Relaxed structures from a DFT study of Be on Al's site at the As core of the 30° Shockley partial in AlAs (F-43m)

They can include metastable forms and reference structures, such as a clean host or a free molecule. Learned potentials proposed many of the starting structures, and made any amorphous part.

The defect in the dipole's cell (Al287As288Be, charge -3), relaxed in r2SCAN:
576
Lattice="21.4726 -19.6914 0.9582 20.3661 19.6914 -0.876 0 0 16.0645" pbc="T T T"
As 12.514 9.404 -0.381
Al 14.848 10.218 -0.257
Al 28.778 10.253 -0.31
As 17.21 6.111 -0.212
As 24.19 6.135 -0.178
Al 19.527 6.935 -0.177
Al 26.5 6.954 -0.231
As 19.514 9.4 -0.187
As 26.473 9.409 -0.232
Al 21.834 10.223 -0.18
As 14.875 12.686 -0.229
Al 17.207 13.503 -0.152
Al 24.161 13.509 -0.169
Al 24.253 3.677 -0.123
As 21.842 12.683 -0.141
As 17.265 15.964 -0.061
As 24.19 15.965 -0.088
As 13.113 -0.408 0.045
Al 19.597 16.802 -0.035
Al 26.902 -2.863 0.219
Al 13.031 -2.854 0.254
As 29.343 -6.955 0.381
As 31.692 -3.6 0.369
Al 10.765 -6.288 0.461
Al 31.672 -6.087 0.471
As 10.803 -3.886 0.464
As 8.415 -7.001 0.601
Al 6.136 -2.88 0.732
Al 34.047 -2.821 0.827
As 6.196 -0.419 0.937
Al 3.945 0.428 0.988
As 41.23 -0.425 1.073
Al 38.948 0.413 1.134
As 34.211 -0.375 1.228
As 4.24 2.881 1.22
Al 6.622 3.643 1.301
As 6.663 6.121 1.385
Al 34.544 3.751 1.483
As 34.587 6.199 1.524
Al 9.012 6.913 1.547
As 32.235 3.022 1.636
Al 11.35 10.253 1.604
As 11.451 2.796 1.655
Al 13.792 3.627 1.728
As 13.712 6.108 1.696
Al 29.955 7.013 1.658
As 29.944 9.454 1.678
As 9.633 -0.629 1.769
Al 27.72 3.684 1.827
As 20.71 6.131 1.837
As 27.664 6.144 1.771
Al 16.034 6.937 1.778
Al 23.023 6.949 1.83
As 16.023 9.405 1.762
As 22.999 9.408 1.823
Al 18.349 10.221 1.818
Al 25.314 10.229 1.784
As 25.313 12.682 1.821
As 16.27 -0.378 1.925
As 30.079 -0.429 1.916
As 18.459 2.854 1.874
As 25.419 2.859 1.891
Al 20.763 3.67 1.894
As 18.365 12.684 1.857
Al 20.689 13.507 1.876
Al 23.056 16.806 1.94
As 23.253 -0.42 2.039
Al 11.854 0.358 1.969
Al 18.562 0.39 2.014
Al 25.554 0.402 2.004
As 20.734 15.967 1.962
As 18.748 -16.815 2.212
Al 21.066 -15.983 2.177
As 21.14 -13.521 2.25
Al 21.137 -6.142 2.249
As 21.078 -3.688 2.179
Al 23.39 -2.874 2.18
Al 16.44 -2.807 2.174
Al 16.528 -12.685 2.311
Al 23.467 -12.704 2.261
As 16.533 -10.232 2.337
As 23.491 -10.242 2.283
Al 18.845 -9.412 2.287
Al 25.822 -9.435 2.33
As 18.823 -6.958 2.268
As 25.812 -6.972 2.296
Al 14.197 -6.153 2.331
As 14.168 -3.709 2.264
As 28.097 -3.691 2.268
Al 30.419 -2.832 2.304
Al 32.21 0.67 2.303
Al 28.141 -6.151 2.365
Al 9.61 -3.016 2.413
As 30.498 -10.289 2.464
Al 11.91 -9.469 2.453
As 11.912 -7.042 2.467
As 32.84 -6.952 2.511
Al 7.26 -6.18 2.626
Al 35.184 -6.165 2.727
As 7.275 -3.737 2.696
As 35.238 -3.701 2.818
Al 37.593 -2.889 2.916
Al 7.58 0.328 2.901
As 2.784 -0.421 2.963
Al 0.515 0.422 3.026
As 37.809 -0.433 3.128
Al 35.511 0.371 3.225
As 7.84 2.786 3.296
As 35.661 2.853 3.45
Al 10.215 3.565 3.606
As 10.188 6.064 3.582
Al 33.432 7.016 3.551
As 12.517 9.406 3.634
Al 31.142 3.832 3.677
As 31.103 6.265 3.666
Al 12.52 6.919 3.679
Al 28.783 10.258 3.701
As 14.96 2.849 3.811
As 28.888 2.863 3.824
As 17.218 6.132 3.804
As 24.191 6.136 3.837
Al 19.537 6.945 3.839
Al 26.501 6.963 3.783
As 19.52 9.407 3.828
As 26.475 9.418 3.782
Al 14.85 10.226 3.759
Al 21.84 10.228 3.835
As 14.871 12.696 3.79
Al 24.168 13.516 3.842
As 21.942 2.857 3.914
Al 17.274 3.666 3.861
Al 24.247 3.676 3.891
As 21.849 12.687 3.872
Al 17.206 13.508 3.868
As 24.207 15.971 3.916
As 19.761 -0.413 4.041
As 26.69 -0.421 4.043
Al 15.178 0.384 3.969
Al 22.062 0.399 4.028
Al 28.991 0.384 3.962
As 17.262 15.97 3.966
Al 19.597 16.804 3.988
As 12.888 -0.431 4.079
As 22.214 -16.808 4.175
Al 17.597 -15.993 4.237
Al 24.556 -15.985 4.189
As 17.59 -3.674 4.196
As 24.576 -3.696 4.21
Al 19.895 -2.864 4.174
Al 26.896 -2.869 4.244
As 17.669 -13.529 4.304
As 24.628 -13.521 4.268
Al 19.985 -12.703 4.267
Al 26.975 -12.73 4.339
As 27 -10.255 4.349
As 20.003 -10.242 4.292
Al 22.324 -9.425 4.289
As 15.349 -6.96 4.343
As 22.309 -6.966 4.265
Al 24.632 -6.154 4.29
Al 17.653 -6.126 4.271
Al 12.989 -2.883 4.252
Al 15.372 -9.409 4.354
Al 29.337 -9.437 4.449
As 29.346 -6.954 4.396
As 10.723 -3.771 4.447
As 31.705 -3.593 4.381
As 13.065 -10.233 4.46
Al 10.738 -6.199 4.461
Al 31.676 -6.086 4.486
As 8.415 -6.992 4.612
Al 6.157 -2.864 4.737
Al 34.082 -2.855 4.832
As 6.245 -0.406 4.862
Al 32.278 0.67 4.892
Al 3.982 0.422 4.952
As 41.216 -0.422 5.114
Al 38.921 0.41 5.177
As 4.255 2.877 5.222
As 34.412 -0.446 5.267
Al 6.641 3.628 5.297
As 6.67 6.112 5.386
Al 34.566 3.757 5.48
As 34.595 6.204 5.533
Al 9.015 6.913 5.559
Al 11.351 10.252 5.619
As 9.464 -0.551 5.742
As 11.44 2.806 5.683
As 32.277 3.001 5.656
As 13.709 6.126 5.719
Al 29.951 7.034 5.691
As 29.939 9.476 5.704
Al 13.758 3.653 5.787
Al 27.712 3.694 5.816
As 27.661 6.155 5.784
Al 16.036 6.942 5.797
Al 23.025 6.95 5.846
As 16.026 9.409 5.777
As 23 9.409 5.84
Al 18.354 10.224 5.834
Al 25.315 10.233 5.802
As 25.312 12.685 5.836
As 18.457 2.859 5.898
As 25.412 2.862 5.903
Al 20.769 3.671 5.914
As 20.71 6.132 5.855
As 18.374 12.686 5.871
Al 20.7 13.512 5.89
As 30.273 -0.364 5.96
Al 11.649 0.352 6.049
Al 18.587 0.4 6.041
Al 25.521 0.404 6.028
As 20.756 15.972 5.974
Al 23.085 16.811 5.95
As 16.285 -0.408 6.061
As 23.227 -0.423 6.054
As 18.742 -16.817 6.23
Al 21.065 -15.986 6.195
As 21.074 -3.69 6.194
Al 16.422 -2.859 6.202
Al 23.386 -2.876 6.197
As 21.141 -13.523 6.267
Al 16.534 -12.68 6.325
Al 23.469 -12.705 6.278
As 23.495 -10.241 6.299
Al 18.846 -9.41 6.302
Al 25.827 -9.429 6.343
As 18.82 -6.955 6.281
As 25.823 -6.964 6.311
Al 21.135 -6.144 6.265
As 14.123 -3.685 6.29
As 28.123 -3.67 6.282
Al 30.45 -2.796 6.317
As 16.535 -10.227 6.351
Al 14.176 -6.134 6.351
Al 28.153 -6.137 6.38
Al 9.552 -2.853 6.434
As 30.5 -10.29 6.479
Al 11.891 -9.408 6.474
As 11.87 -6.961 6.49
As 32.839 -6.953 6.528
Al 7.256 -6.171 6.637
As 7.269 -3.736 6.706
Al 35.181 -6.164 6.754
As 35.227 -3.7 6.859
Al 37.58 -2.882 6.942
Al 7.554 0.37 6.875
As 2.862 -0.416 6.973
Al 0.575 0.416 7.037
As 37.761 -0.422 7.181
Al 35.463 0.434 7.308
As 7.815 2.819 7.323
As 35.662 2.893 7.475
Al 10.192 3.579 7.625
As 10.184 6.074 7.602
Al 33.428 7.011 7.556
Al 31.119 3.767 7.667
As 31.112 6.217 7.67
Al 12.515 6.926 7.706
As 12.518 9.411 7.654
Al 28.779 10.279 7.723
As 14.949 2.854 7.841
As 28.853 2.887 7.829
As 17.214 6.132 7.823
Al 26.502 6.964 7.801
As 19.52 9.409 7.845
As 26.476 9.422 7.801
Al 14.853 10.222 7.777
As 14.88 12.69 7.804
Al 29.021 0.436 7.911
As 21.947 2.858 7.934
Al 17.269 3.667 7.891
Al 24.254 3.68 7.91
As 24.192 6.139 7.855
Al 19.536 6.946 7.857
Al 21.841 10.231 7.852
As 21.853 12.691 7.89
Al 17.214 13.506 7.881
Al 24.174 13.521 7.862
As 24.218 15.979 7.941
As 26.722 -0.411 8.028
As 17.278 15.967 7.973
Al 19.614 16.803 7.998
As 12.787 -0.418 8.133
As 19.766 -0.416 8.064
Al 15.091 0.397 8.065
Al 22.065 0.4 8.051
As 22.228 -16.81 8.186
Al 24.569 -15.991 8.194
As 17.588 -3.685 8.22
As 24.583 -3.691 8.222
Al 19.894 -2.87 8.189
Al 17.607 -15.986 8.258
As 17.673 -13.523 8.32
As 24.635 -13.526 8.281
Al 19.989 -12.699 8.283
Al 26.979 -12.729 8.341
As 20.006 -10.238 8.306
Al 22.328 -9.423 8.304
As 22.312 -6.964 8.279
Al 24.635 -6.15 8.303
Al 17.65 -6.137 8.288
Al 12.942 -2.864 8.296
Al 26.904 -2.862 8.251
As 27.001 -10.255 8.359
Al 15.367 -9.41 8.366
As 15.341 -6.96 8.351
As 29.345 -6.957 8.412
As 31.693 -3.601 8.401
As 13.056 -10.231 8.458
Al 29.337 -9.438 8.464
Al 10.698 -6.104 8.501
Al 31.674 -6.089 8.504
As 10.639 -3.65 8.503
As 8.403 -6.971 8.634
Al 6.178 -2.877 8.756
Al 34.047 -2.823 8.86
As 6.355 -0.419 8.891
Al 4.065 0.415 8.981
As 41.258 -0.425 9.113
Al 38.969 0.411 9.171
As 4.258 2.877 9.24
As 34.208 -0.377 9.262
Al 6.622 3.672 9.311
As 6.664 6.143 9.403
Al 34.544 3.752 9.51
As 34.588 6.2 9.544
Al 9.015 6.919 9.582
Al 11.352 10.254 9.641
As 11.41 2.79 9.701
As 32.236 3.023 9.666
As 13.701 6.113 9.741
Al 29.956 7.025 9.689
As 29.94 9.468 9.708
Al 13.739 3.636 9.827
As 27.665 6.15 9.802
Al 16.029 6.936 9.821
As 16.023 9.405 9.797
Al 25.315 10.235 9.819
As 30.078 -0.43 9.946
As 18.455 2.858 9.918
As 25.42 2.861 9.923
Al 20.767 3.671 9.931
Al 27.721 3.689 9.858
As 20.709 6.132 9.872
Al 23.023 6.951 9.864
As 22.999 9.41 9.856
Al 18.35 10.224 9.852
As 18.372 12.687 9.89
As 25.313 12.688 9.858
Al 20.698 13.513 9.908
Al 25.553 0.403 10.033
As 20.755 15.974 9.995
Al 23.085 16.813 9.972
As 16.288 -0.411 10.09
As 23.25 -0.42 10.067
Al 18.586 0.398 10.057
As 18.757 -16.816 10.243
Al 21.077 -15.988 10.207
As 21.078 -3.689 10.206
Al 16.416 -2.862 10.223
Al 23.391 -2.875 10.21
Al 11.601 0.346 10.171
As 21.146 -13.525 10.281
Al 16.53 -12.684 10.339
Al 23.474 -12.708 10.291
As 23.494 -10.245 10.314
Al 18.846 -9.411 10.317
As 18.821 -6.956 10.297
As 25.814 -6.973 10.326
Al 21.137 -6.144 10.279
As 14.117 -3.692 10.3
As 28.098 -3.691 10.3
Al 30.42 -2.833 10.336
Al 32.208 0.67 10.333
As 16.534 -10.231 10.361
Al 25.825 -9.437 10.357
Al 28.142 -6.152 10.396
Al 14.174 -6.139 10.364
As 30.501 -10.284 10.498
Al 11.889 -9.409 10.472
As 11.866 -6.962 10.481
As 32.843 -6.952 10.545
Al 9.565 -2.848 10.62
Al 7.258 -6.168 10.668
As 7.272 -3.729 10.746
Al 35.186 -6.164 10.76
As 35.241 -3.7 10.85
Al 37.597 -2.889 10.946
As 2.879 -0.412 10.983
Al 7.496 0.401 10.955
Al 0.581 0.415 11.052
As 9.645 -0.532 11.248
As 37.811 -0.433 11.156
Al 35.513 0.371 11.253
As 7.778 2.852 11.332
As 35.664 2.854 11.477
Al 10.172 3.558 11.65
As 10.18 6.061 11.623
Al 33.431 7.014 11.564
Al 31.142 3.832 11.706
As 31.103 6.264 11.693
Al 12.511 6.912 11.731
As 12.516 9.401 11.672
Al 28.782 10.255 11.738
As 17.213 6.128 11.841
Al 26.501 6.962 11.815
As 26.473 9.416 11.816
Al 14.848 10.223 11.795
As 14.872 12.694 11.822
As 14.952 2.833 11.864
As 21.945 2.856 11.948
As 28.888 2.862 11.854
Al 17.264 3.662 11.914
Al 24.248 3.676 11.923
As 24.191 6.135 11.869
Al 19.533 6.943 11.875
As 19.518 9.406 11.861
Al 21.838 10.228 11.869
As 21.849 12.688 11.907
Al 17.207 13.507 11.9
Al 24.169 13.517 11.881
Al 28.99 0.383 11.991
As 17.265 15.97 11.996
As 24.209 15.975 11.964
Al 19.602 16.805 12.015
As 19.768 -0.414 12.078
As 26.689 -0.422 12.072
Al 22.067 0.398 12.06
As 22.227 -16.812 12.205
Al 24.567 -15.993 12.213
As 17.591 -3.677 12.238
As 24.576 -3.698 12.24
Al 19.895 -2.866 12.199
As 12.896 -0.435 12.178
Al 15.185 0.374 12.156
Al 17.601 -15.994 12.265
As 17.671 -13.529 12.332
As 24.634 -13.527 12.298
Al 19.988 -12.704 12.296
As 20.004 -10.243 12.321
Al 22.326 -9.426 12.319
As 22.309 -6.967 12.295
Al 24.632 -6.156 12.32
Al 17.653 -6.129 12.304
Al 12.982 -2.881 12.337
Al 26.895 -2.87 12.274
Al 26.974 -12.72 12.364
As 27 -10.248 12.38
Al 15.374 -9.413 12.376
As 15.35 -6.965 12.358
As 29.346 -6.952 12.429
As 31.705 -3.592 12.412
As 13.064 -10.236 12.454
Al 29.337 -9.434 12.482
Al 10.736 -6.2 12.542
Al 31.677 -6.084 12.518
As 10.71 -3.774 12.572
As 8.411 -6.995 12.652
Al 6.163 -2.872 12.781
Al 34.082 -2.853 12.862
As 6.287 -0.41 12.95
Al 32.275 0.67 12.921
Al 4.014 0.419 13.031
As 41.23 -0.42 13.124
Al 38.93 0.41 13.197
As 34.41 -0.444 13.294
As 4.244 2.88 13.267
Al 6.608 3.675 13.333
As 6.659 6.145 13.427
Al 34.566 3.757 13.505
As 34.594 6.203 13.552
Al 9.011 6.919 13.596
As 11.409 2.751 13.717
As 32.277 3.001 13.685
Al 29.95 7.021 13.722
As 29.941 9.46 13.733
Al 11.349 10.255 13.654
Al 27.711 3.688 13.847
As 13.698 6.082 13.759
As 27.659 6.148 13.815
Al 16.021 6.924 13.838
As 16.018 9.395 13.81
Al 25.312 10.224 13.836
As 18.463 2.855 13.934
As 25.412 2.859 13.935
Al 13.763 3.591 13.877
Al 20.766 3.67 13.947
As 20.71 6.13 13.887
Al 23.023 6.947 13.878
As 22.996 9.405 13.872
Al 18.346 10.216 13.867
As 18.367 12.679 13.903
As 25.306 12.675 13.875
Al 20.692 13.507 13.923
As 30.271 -0.364 13.991
As 20.742 15.968 14.008
Al 23.066 16.809 13.988
As 23.231 -0.424 14.086
Al 18.582 0.391 14.082
Al 25.523 0.401 14.059
Al 21.069 -15.988 14.223
As 21.074 -3.69 14.221
Al 23.385 -2.877 14.226
Al 16.441 -2.814 14.246
As 16.297 -0.372 14.217
Al 11.688 0.315 14.214
As 18.745 -16.816 14.26
As 21.142 -13.524 14.297
Al 23.471 -12.706 14.307
As 23.495 -10.242 14.331
Al 18.846 -9.412 14.331
As 18.821 -6.958 14.311
As 25.821 -6.965 14.344
Al 21.135 -6.143 14.294
As 14.169 -3.717 14.318
As 28.122 -3.669 14.313
Al 30.449 -2.796 14.349
Al 16.534 -12.682 14.352
As 16.535 -10.231 14.376
Al 25.827 -9.431 14.378
Al 14.199 -6.159 14.381
Al 28.151 -6.136 14.412
As 30.499 -10.285 14.514
Al 11.91 -9.473 14.49
As 11.915 -7.048 14.498
As 32.838 -6.951 14.56
Al 9.576 -3.014 14.64
Al 7.252 -6.197 14.68
Al 35.18 -6.163 14.785
As 7.25 -3.757 14.764
As 35.225 -3.699 14.889
Al 37.578 -2.88 14.97
As 2.827 -0.417 15.008
Al 7.376 0.402 15.028
Al 0.548 0.419 15.064
As 37.759 -0.419 15.2
As 9.571 -0.617 15.259
Al 35.461 0.437 15.334
As 7.784 2.839 15.349
As 35.658 2.897 15.506
As 10.179 6.062 15.634
Al 33.435 6.987 15.588
Al 10.19 3.561 15.657
Al 31.118 3.76 15.699
As 31.113 6.208 15.702
Al 12.514 6.917 15.734
Al 29.02 0.433 15.944
As 14.968 2.699 15.867
As 28.851 2.883 15.862
Al 17.227 3.635 15.915
As 21.949 2.857 15.965
As 19.783 -0.414 16.1
As 26.72 -0.413 16.062
Be 15.205 0.391 16.065
Al 22.071 0.399 16.086
As 22.218 -16.809 16.223
Al 24.557 -15.986 16.236
Al 19.899 -2.865 16.221
Al 17.604 -15.984 16.287
As 24.629 -13.523 16.316
Al 19.986 -12.699 16.313
As 20.003 -10.238 16.338
Al 22.325 -9.422 16.335
As 22.309 -6.963 16.311
Al 24.633 -6.151 16.336
Al 17.659 -6.134 16.321
As 17.602 -3.687 16.251
As 24.58 -3.691 16.255
As 17.669 -13.521 16.351
Al 26.973 -12.727 16.39
As 26.998 -10.254 16.4
Al 15.374 -9.424 16.398
As 15.358 -6.977 16.384
As 13.069 -10.263 16.489
Al 29.335 -9.436 16.498
